Computed values

compound	space group	functional	perceptual lightness L*	CIELAB a*	b* value	CIELAB chroma
PdCaBa₃	Pm3̄m	r²SCAN	79	2	23	24
holmium dihydride	Fm3̄m	r²SCAN	48	-14	-20	24